## c-Si, Au–Se complex (Au_Si–Se_Si), charge +1, spin 1, about C3v symmetry, nucleus: Si with 4 Si at 2.34 to 2.36 Å, 3.86 Å from the atom with the most spin, mean of 6 alike
hybrid DFT (HSE06) results
remark: the ground state is unsure; the isotropic part lacks core polarization
eigenvalue of A(²⁹Si) closest to zero: -5.01 MHz
middle principal silicon-29 HFC value by magnitude: -5.38 MHz
²⁹Si HF tensor principal value Aii (largest in magnitude): -11.7 MHz

## the reaction Al(CH3CH(CH2)CH3)3* → Al(CH3CH(CH2)CH3)2* + CH3CH(CH2)CH3* on Al-terminated RuAl(100) precovered with 1.2 dmbd per nm², 1.61 nm² cell, dmbd: 2,3-dimethylbutadiene
RPBE//rev-vdW-DF2 results
remark: any barrier to entering the layer is left out
energy of the activated complex relative to the reactant in the gas phase: 2.53 eV

## gaseous BH(tBu)2, name: bis(tert-butyl)borane
CCSD(T)//ωB97X-D3(BJ) results
remark: not checked against measurements; more diffuse functions might bind the anion more; the ion is at best metastable
electron affinity (adiabatic): -0.22 eV
negative-ion vertical detachment energy: 0.12 eV

## inward diffusion of F at the Sc-terminated ScSi(010) surface, axes c < a < b, 1.7 F atoms/nm², from its most stable site up to 2.15 Å deep to that 2.15 to 4.3 Å deep
rev-vdW-DF2 results
remark: not checked against measurements; run without spin, though it may be magnetic; metastable, as a structure with a displaced host atom lies lower; not the effective barrier, as the route passes a lower minimum that would trap the atom
energy of the saddle point relative to the starting site, without zero-point energy: 0.03 eV